monoclinic Ti4ZrN5 (C2/m), neutral Ti vacancy (site 2 of 2), 30-atom cell by revTPSS => electronic density of states near the Fermi level (within about 0.4 eV) 0.327 states/eV per atom
SnHf2S6, neutral Hf vacancy in a sheet, 27-atom cell by r2SCAN (remark: doubtful) => electron affinity 5.17 eV